When the etch step (*CH2)Si(CH3)3 + HCl(g) → *CH3 + SiCl(CH3)3(g) (HCl breaking the last Si-C back bond) on α-cristobalite SiO₂(101) surface with 4.9 single silanols/nm² (lateral cell size: 1.63 nm²) is calculated with r2SCAN+rVV10, the newly formed C–H bond distance in the product state is 1.09 angstrom.